At the r2SCAN+rVV10 level, a disordered solid solution of V1.5Ru0.5O5 (Pmmn) shows a ΔH_f of -2.1 eV/atom.